Computed values

r²SCANh gives CrAsS (space group Pmn21, orthorhombic) a r2SCANh band gap of 0.84 eV and a difference between the direct and fundamental band gaps (r2SCANh) of 0.32 eV.